Simulation summary

harmonic transition-state theory on optB88-vdW//rev-vdW-DF2 gives the reaction Ni(tmeda)Cl2* + SiCl3* → Ni(tmeda)Cl* + SiCl4* on Ni/Si-terminated NiSi(010) (axes b < a < c) (tmeda: tetramethylethylenediamine) (remark: the same calculation in rev-vdW-DF2 missed its lab check on barriers) a log10 of the forward rate constant in s⁻¹ (200 °C, per site at unit coverages) of -3.4, a log10 of the forward rate constant in s⁻¹ (300 °C, per site at unit coverages) of -0.6, a log10 of the forward rate constant in s⁻¹ (400 °C, per site at unit coverages) of 1.4 and a log10 of the backward rate constant in s⁻¹ (300 °C, per site at unit coverages) of 3.2.